Computed values

crystal	theory	work of separation [J/m²]	W_adh (upper limit 2 × metal surface energy) [J/m²]	wetting angle θ [deg]	interfacial spacing d [Å]
nickel monoaluminide (110) in contact with B-terminated scandium diboride (0001) (aluminium diboride type)	r2SCAN+rVV10	4.26	4.00	0	1.82